Simulation summary

According to r²SCAN+rVV10, C8H8Cl2N4Zn [Ccce] has an RMS atomic displacement (N, a axis, 298 K) of 0.129 Å, a N rms displacement from equilibrium along b, ⟨u_b²⟩^(1/2), at 298 K of 0.160 Å, an rms vibrational amplitude of nitrogen in the c direction at 298 K of 0.132 Å, an RMS atomic displacement (H, a axis, 298 K) of 0.207 Å, a H rms displacement from equilibrium along b, ⟨u_b²⟩^(1/2), at 298 K of 0.233 Å and an rms vibrational amplitude of hydrogen in the c direction at 298 K of 0.204 Å.

According to r2SCAN meta-GGA, kagome Fe3Sn2 [R-3m] has an rms vibrational amplitude of iron in the c direction at 298 K of 0.090 Å, a square root of the mean-square displacement (MSD) of Fe along an axis normal to c at 298 K of 0.087 Å, an rms vibrational amplitude of tin in the c direction at 298 K of 0.091 Å and a square root of the mean-square displacement (MSD) of Sn along an axis normal to c at 298 K of 0.084 Å.

At the r2SCAN meta-GGA level, BaTeO4 [P21/c] shows an RMS atomic displacement (O, a axis, 298 K) of 0.110 Å, an O rms displacement from equilibrium along b, ⟨u_b²⟩^(1/2), at 298 K of 0.106 Å and an rms vibrational amplitude of oxygen in the c direction at 298 K of 0.108 Å.

According to r2SCAN meta-GGA, ε-Cu$_{3}$Sn [Cmcm] has an RMS atomic displacement (Cu, a axis, 298 K) of 0.108 Å, a Cu rms displacement from equilibrium along b, ⟨u_b²⟩^(1/2), at 298 K of 0.111 Å, an rms vibrational amplitude of copper in the c direction at 298 K of 0.091 Å, an RMS atomic displacement (Sn, a axis, 298 K) of 0.083 Å, a Sn rms displacement from equilibrium along b, ⟨u_b²⟩^(1/2), at 298 K of 0.087 Å and an rms vibrational amplitude of tin in the c direction at 298 K of 0.088 Å.

According to r2SCAN meta-GGA, BaO$_{8}$P$_{2}$Rh [C2/m] has an RMS atomic displacement (Ba, a axis, 298 K) of 0.111 Å, a Ba rms displacement from equilibrium along b, ⟨u_b²⟩^(1/2), at 298 K of 0.115 Å, an rms vibrational amplitude of barium in the c direction at 298 K of 0.083 Å, an RMS atomic displacement (Rh, a axis, 298 K) of 0.065 Å, a Rh rms displacement from equilibrium along b, ⟨u_b²⟩^(1/2), at 298 K of 0.056 Å and an rms vibrational amplitude of rhodium in the c direction at 298 K of 0.070 Å.

According to r2SCAN meta-GGA, CuF$_{3}$ [R$\bar{3}$c] has an rms vibrational amplitude of copper in the c direction at 298 K of 0.063 Å, a square root of the mean-square displacement (MSD) of Cu along an axis normal to c at 298 K of 0.066 Å, an rms vibrational amplitude of fluorine in the c direction at 298 K of 0.097 Å and a square root of the mean-square displacement (MSD) of F along an axis normal to c at 298 K of 0.093 Å.

At the r2SCAN meta-GGA level, Cl$_{3}$La$_{3}$O$_{6}$W [P6$_{3}$/m] shows an rms vibrational amplitude of chlorine in the c direction at 298 K of 0.091 Å and a square root of the mean-square displacement (MSD) of Cl along an axis normal to c at 298 K of 0.098 Å.

At the r²SCAN+U level, F$_{6}$FeLiSr [P2$_{1}$/c] shows an RMS atomic displacement (Li, a axis, 298 K) of 0.119 Å, a Li rms displacement from equilibrium along b, ⟨u_b²⟩^(1/2), at 298 K of 0.124 Å, an rms vibrational amplitude of lithium in the c direction at 298 K of 0.152 Å, an RMS atomic displacement (Sr, a axis, 298 K) of 0.094 Å, a Sr rms displacement from equilibrium along b, ⟨u_b²⟩^(1/2), at 298 K of 0.096 Å and an rms vibrational amplitude of strontium in the c direction at 298 K of 0.089 Å.

At the r2SCAN meta-GGA level, LiNaNb$_{2}$Se$_{4}$ [P$\bar{3}$m1] shows an rms vibrational amplitude of selenium in the c direction at 298 K of 0.072 Å and a square root of the mean-square displacement (MSD) of Se along an axis normal to c at 298 K of 0.077 Å.

According to r²SCAN+U, Ce3(BO3)2Cl3 [P63/m] has an rms vibrational amplitude of chlorine in the c direction at 298 K of 0.127 Å and a square root of the mean-square displacement (MSD) of Cl along an axis normal to c at 298 K of 0.107 Å.

According to r2SCAN meta-GGA, BiInO$_{8}$Ta$_{2}$ [P$\bar{1}$] has an RMS atomic displacement (Bi, a axis, 298 K) of 0.080 Å, a Bi rms displacement from equilibrium along b, ⟨u_b²⟩^(1/2), at 298 K of 0.082 Å, an rms vibrational amplitude of bismuth in the c direction at 298 K of 0.092 Å, an RMS atomic displacement (In, a axis, 298 K) of 0.063 Å, an In rms displacement from equilibrium along b, ⟨u_b²⟩^(1/2), at 298 K of 0.074 Å and an rms vibrational amplitude of indium in the c direction at 298 K of 0.069 Å.

At the r²SCAN+rVV10 level, Cl$_{3}$CuRb [C2/c] shows an RMS atomic displacement (Cl, a axis, 298 K) of 0.145 Å, a Cl rms displacement from equilibrium along b, ⟨u_b²⟩^(1/2), at 298 K of 0.148 Å and an rms vibrational amplitude of chlorine in the c direction at 298 K of 0.157 Å.

At the r²SCAN+rVV10 level, BeCs$_{2}$Se$_{2}$ [Cmmm] shows an RMS atomic displacement (Se, a axis, 298 K) of 0.184 Å, a Se rms displacement from equilibrium along b, ⟨u_b²⟩^(1/2), at 298 K of 0.204 Å and an rms vibrational amplitude of selenium in the c direction at 298 K of 0.194 Å.

At the r2SCAN meta-GGA level, Cu$_{2}$S$_{2}$SiTe$_{2}$Zn [Fmm2] shows an RMS atomic displacement (S, a axis, 298 K) of 0.098 Å, a S rms displacement from equilibrium along b, ⟨u_b²⟩^(1/2), at 298 K of 0.096 Å and an rms vibrational amplitude of sulfur in the c direction at 298 K of 0.096 Å.

At the r2SCAN meta-GGA level, AgO$_{8}$W$_{2}$Y [C2/m] shows an RMS atomic displacement (W, a axis, 298 K) of 0.070 Å, a W rms displacement from equilibrium along b, ⟨u_b²⟩^(1/2), at 298 K of 0.069 Å, an rms vibrational amplitude of tungsten in the c direction at 298 K of 0.067 Å, an RMS atomic displacement (O, a axis, 298 K) of 0.089 Å, an O rms displacement from equilibrium along b, ⟨u_b²⟩^(1/2), at 298 K of 0.093 Å and an rms vibrational amplitude of oxygen in the c direction at 298 K of 0.091 Å.

At the r2SCAN meta-GGA level, BaO$_{3}$PtSr [C2/m] shows an RMS atomic displacement (Ba, a axis, 298 K) of 0.074 Å, a Ba rms displacement from equilibrium along b, ⟨u_b²⟩^(1/2), at 298 K of 0.081 Å, an rms vibrational amplitude of barium in the c direction at 298 K of 0.084 Å, an RMS atomic displacement (Sr, a axis, 298 K) of 0.088 Å, a Sr rms displacement from equilibrium along b, ⟨u_b²⟩^(1/2), at 298 K of 0.089 Å and an rms vibrational amplitude of strontium in the c direction at 298 K of 0.096 Å.

According to r2SCAN meta-GGA, CuGe$_{2}$P$_{3}$ [Cc] has an RMS atomic displacement (Cu, a axis, 298 K) of 0.090 Å, a Cu rms displacement from equilibrium along b, ⟨u_b²⟩^(1/2), at 298 K of 0.091 Å, an rms vibrational amplitude of copper in the c direction at 298 K of 0.091 Å, an RMS atomic displacement (Ge, a axis, 298 K) of 0.079 Å, a Ge rms displacement from equilibrium along b, ⟨u_b²⟩^(1/2), at 298 K of 0.079 Å and an rms vibrational amplitude of germanium in the c direction at 298 K of 0.080 Å.

According to r2SCAN meta-GGA, Mg2TiO4 [P4122] has an rms vibrational amplitude of magnesium in the c direction at 298 K of 0.072 Å, a square root of the mean-square displacement (MSD) of Mg along an axis normal to c at 298 K of 0.071 Å, an rms vibrational amplitude of titanium in the c direction at 298 K of 0.066 Å, a square root of the mean-square displacement (MSD) of Ti along an axis normal to c at 298 K of 0.065 Å, an rms vibrational amplitude of oxygen in the c direction at 298 K of 0.070 Å and a square root of the mean-square displacement (MSD) of O along an axis normal to c at 298 K of 0.070 Å.

According to r²SCAN+rVV10, P$_{2}$Rb$_{2}$S$_{6}$ [Immm] has an RMS atomic displacement (S, a axis, 298 K) of 0.156 Å, a S rms displacement from equilibrium along b, ⟨u_b²⟩^(1/2), at 298 K of 0.173 Å and an rms vibrational amplitude of sulfur in the c direction at 298 K of 0.153 Å.

According to r2SCAN meta-GGA, Na$_{2}$O$_{3}$S$_{2}$ [P2$_{1}$/c] has an RMS atomic displacement (Na, a axis, 298 K) of 0.150 Å, a Na rms displacement from equilibrium along b, ⟨u_b²⟩^(1/2), at 298 K of 0.150 Å, an rms vibrational amplitude of sodium in the c direction at 298 K of 0.135 Å, an RMS atomic displacement (S, a axis, 298 K) of 0.117 Å, a S rms displacement from equilibrium along b, ⟨u_b²⟩^(1/2), at 298 K of 0.126 Å and an rms vibrational amplitude of sulfur in the c direction at 298 K of 0.121 Å.

According to r2SCAN meta-GGA, N$_{3}$WY [C2/c] has an RMS atomic displacement (N, a axis, 298 K) of 0.088 Å, a N rms displacement from equilibrium along b, ⟨u_b²⟩^(1/2), at 298 K of 0.094 Å and an rms vibrational amplitude of nitrogen in the c direction at 298 K of 0.087 Å.

At the r²SCAN+rVV10 level, MnTe$_{3}$Zr [P2$_{1}$/m] shows an RMS atomic displacement (Mn, a axis, 298 K) of 0.113 Å, a Mn rms displacement from equilibrium along b, ⟨u_b²⟩^(1/2), at 298 K of 0.115 Å, an rms vibrational amplitude of manganese in the c direction at 298 K of 0.124 Å, an RMS atomic displacement (Zr, a axis, 298 K) of 0.090 Å, a Zr rms displacement from equilibrium along b, ⟨u_b²⟩^(1/2), at 298 K of 0.079 Å and an rms vibrational amplitude of zirconium in the c direction at 298 K of 0.080 Å.

According to r²SCAN+U, SrNiP2O7 [P21/c] has an RMS atomic displacement (Sr, a axis, 298 K) of 0.079 Å, a Sr rms displacement from equilibrium along b, ⟨u_b²⟩^(1/2), at 298 K of 0.086 Å, an rms vibrational amplitude of strontium in the c direction at 298 K of 0.094 Å, an RMS atomic displacement (Ni, a axis, 298 K) of 0.080 Å, a Ni rms displacement from equilibrium along b, ⟨u_b²⟩^(1/2), at 298 K of 0.073 Å and an rms vibrational amplitude of nickel in the c direction at 298 K of 0.077 Å.

According to r2SCAN meta-GGA, MgO$_{8}$P$_{2}$Sn [C2/m] has an RMS atomic displacement (P, a axis, 298 K) of 0.060 Å, a P rms displacement from equilibrium along b, ⟨u_b²⟩^(1/2), at 298 K of 0.057 Å, an rms vibrational amplitude of phosphorus in the c direction at 298 K of 0.068 Å, an RMS atomic displacement (O, a axis, 298 K) of 0.080 Å, an O rms displacement from equilibrium along b, ⟨u_b²⟩^(1/2), at 298 K of 0.080 Å and an rms vibrational amplitude of oxygen in the c direction at 298 K of 0.081 Å.